First-principles data

[DFT-r2SCAN] AlInN₂ [Pmc2₁]: specific heat at constant volume at 298 K = 0.406 kJ/(kg K)
[r²SCAN+rVV10] MnK₂Se₂ [Ibam]: average phonon frequency of the K atoms = 112 cm-1, average phonon frequency of the Mn atoms = 170 cm-1, average phonon frequency of the Se atoms = 118 cm-1
[r²SCAN and r²SCAN+rVV10] Sr₄SbNTe [Cmcm]: optical dielectric constant = 6.90, lattice contribution to the permittivity ε_latt = 12.0, RI = 2.63, birefringence Δn = 0.085, reflectance R (hν < Eg) = 0.201, electronic polarizability volume = 34.3 Å³ per formula unit
[DFT-r2SCAN] AlVO₄ (aluminum orthovanadate) [I4̄] (remark: without LO-TO splitting): ω_max(Γ) = 1043 cm-1